Within DFT (PBEsol), HfWCN [P3m1, trigonal] is found to have an enthalpy of formation of -0.48 eV per atom.
Within DFT (r2SCAN), PbSn2ZnSe4 [Pmm2] is found to have an enthalpy of formation of -0.46 eV per atom.
La3Al15Hf5O37 [Cc] was studied in MACE-MPA-0 (machine-learned potential), where its enthalpy of formation equals -3.24 eV per atom.
PbCa2CuSi2O8 [P-3m1, trigonal] was studied in DFT (r2SCAN), where its enthalpy of formation equals -2.53 eV per atom.